Calculated properties

crystal & space group & system & functional & remark & result \\
\hline
(11-23) twin boundary in corundum Al2O3 & - & - & HSE06 hybrid DFT & not checked against measurements; the cut leaves faces that lie above the crystal's plain ones & work of separation 2.72 J/m² \\
zinc-blende Si$_{0.5}$Ge$_{0.5}$ & - & Ir incorporated on the Si sublattice (Ir$_{\mathrm{Si}}$), chemically ordered alloy, defect charge +1 & r2SCAN meta-GGA & such values missed their lab check; one k-point can split like atoms by about 0.3 eV & initial-state Ge 2p binding-energy shift from the perfect crystal (mean over 4 atoms 2.4 Å from the defect's centre) 0.29 eV \\
gaseous MoMeCl2⁺ & - & triplet, cation of: dichloro(methyl)molybdenum & ωB97X-D3(BJ) & - & Mo-C distance 2.030 Å; Mo-Cl distance (center to ligand) 2.159 Å; C-Mo-Cl angle 109 degrees; Cl-Mo-Cl angle 130 degrees \\
D022 Al$_3$Ta & - & - & r2SCAN + Boltzmann transport with electron-phonon scattering & this method missed its lab check & phonon-limited resistivity at 295 K (along a) 23.1 μΩ cm; phonon-limited resistivity at 295 K (along c) 25.1 μΩ cm; phonon-limited resistivity at 295 K (from the conductivity's mean over directions) 23.7 μΩ cm; electron mean free path at 295 K, as ρλ over the phonon-limited resistivity 25.3 nm \\
the reaction IrCp(CO)2(g) + 23/2 N2O(g) → Ir(s) + 5 CO2(g) + 2 CO(g) + H2(g) + 23/2 N2(g) + 3/2 H2O(g) & - & - & RPBE//rev-vdW-DF2 & this method missed its lab check, putting depositions too far uphill & electronic reaction energy -26.85 eV; reaction free energy with each gas at 1 bar (200 °C) -33.49 eV; reaction free energy with each gas at 1 bar (300 °C) -34.71 eV; reaction free energy with each gas at 1 bar (400 °C) -35.95 eV \\
(110)-oriented MgF$_2$ surface & - & reaction Mg* + 2 F* + HI(g) → Mg vacancy + MgFI(g) + HF(g) at a top Mg atom (originally bonded to 5 F), 1.58 nm² supercell & ωB97M-V//r2SCAN+rVV10 & r2SCAN+rVV10 missed its lab check on which materials etch & overall reaction energy per atom removed 5.67 eV \\
amorphous InGaZnO4 & - & Zn atom (bonded to 4 O; 3.15 Å from the defect) at interstitial H (charge -1; as H on metal; nearest metals Zn at 1.7 Å, Zn at 1.8 Å, Ga at 3.0 Å, Ga at 3.0 Å and Zn at 3.2 Å) & HSE06 on r2SCAN geometries & such values missed their lab check; a learned potential made the glass; usually not the lowest form at this charge & quadrupole coupling C_Q of ⁶⁷Zn 16.3 MHz \\
the reaction CH3NCH2CH* → CH3N* + CH2CH* on Ni/Si-terminated NiSi(111) & - & - & optB88-vdW//rev-vdW-DF2 & the same calculation in rev-vdW-DF2 missed its lab check & activation barrier from the adsorbed reactant 1.30 eV \\
amorphous HfO2 with 6.7 OH per nm² & - & reaction O-H* + HfCp2Me2 → O-Hf(C5H5)2Me* + CH4 (HfCp2Me2 = bis(cyclopentadienyl)dimethylhafnium) at a full inhibitor layer of acetylacetone (enol) (bound by Hacac + OH* → C5H7O2* + H2O; 3.3 per nm²), less one molecule per cell,, 1.19 nm² cell & r2SCAN+rVV10 & not checked against measurements; a higher saddle may lie on the way; a spectator ligand has slipped on or left its metal; an unconfirmed saddle; one patch of a glass that a learned potential made & transition-state energy (relative to the separated reactants) 1.84 eV; activation barrier (from the adsorbed state) 2.46 eV; shift of the transition-state energy by the inhibitor (inhibited less uninhibited surface, each at its best site) 2.27 eV \\
amorphous indium gallium zinc oxide with an atomic ratio of In:Ga:Zn = 4:1:1 & - & O atom (bonded to 4 In; 3.15 Å from the defect) at an O vacancy (charge 0; the missing O was bonded to 2 In, 1 Ga and 1 Zn; nearest metals Ga at 1.3 Å, In at 2.0 Å, In at 2.4 Å, Zn at 2.5 Å and In at 3.5 Å) & HSE06 on r2SCAN geometries & such values missed their lab check; a learned potential made the glass & quadrupole coupling C_Q of ¹⁷O -2.51 MHz \\
the aqueous cleavage of the Si-O bond of Si(OSiH3)(OH)2-OH (a cluster model of SiO2) by F⁻ & - & 3 further explicit waters, etchant at 1 mol/L, associative path & ωB97M-V/C-PCM//B3LYP-D4 & this method missed its lab check & Gibbs energy barrier at 25 °C (largest rise from the reactants or any minimum reached first) 66.7 kJ/mol; log10 of the Eyring rate per bond in s⁻¹ (25 °C, 1 mol/L of etchant) 1.1 \\
gas-phase reaction Al(CH3CH(CH3)O)(CH3)2 → Al(CH3CHO)(CH3)2 + CH3 & - & - & CCSD(T)//PBE0-D3(BJ) & not checked against measurements & reaction enthalpy at 298 K 357.0 kJ/mol \\
wurtzite ZnO & P6$_3$mc, #186 & vacancy–Cu complex (V$_{\mathrm{Zn}}$–Cu$_{\mathrm{Zn}}$), 0 charge state, S = 3/2, symmetry close to C1 & DD-PBE0 on HSE06 geometries & sensitive to the k-mesh & net spin on all the Cu atoms 0.97 electrons; net spin on all the O atoms 1.98 electrons; net spin on all the Zn atoms 0.05 electrons \\
gas-phase dissociative electron attachment e⁻ + Ga(iPr) → Ga + iPr⁻ & - & - & B2GP-PLYP-D3(BJ)//ωB97X-D3(BJ) & not checked against measurements & thermochemical threshold energy at 0 K 2.60 eV \\
niccolite (NiAs) & - & - & HSE06 hybrid DFT & not checked against measurements; the lattice has imaginary phonons at 295 K in one or more functionals & product ρλ of resistivity and mean free path (constant mean free path, along a) 9.39 ×10⁻¹⁶ Ω m²; product ρλ of resistivity and mean free path (constant mean free path, along c) 8.60 ×10⁻¹⁶ Ω m²; product ρλ of resistivity and mean free path (constant mean free path, averaged over directions) 9.11 ×10⁻¹⁶ Ω m² \\
hexagonal YSi$_2$ & - & r²SCAN geometry & r2SCAN meta-GGA & the lattice has imaginary phonons at 295 K in one or more functionals & mean Fermi velocity 8.15 ×10⁵ m/s \\